Computed values

crystal & symmetry & case & method & electron band mass [m0] \\
\hline
ordered Cs$_{0.25}$Rb$_{0.25}$Li$_{0.5}$Br & Imm2, orthorhombic & shear strain of +3.6% between the [100] and [010] directions & PBEsol & 0.37 \\
Ga$_{2}$Al$_{2}$BaO$_{7}$ & P6$_{3}$/m, hexagonal & under 4.5 GPa & TASK & 0.42 \\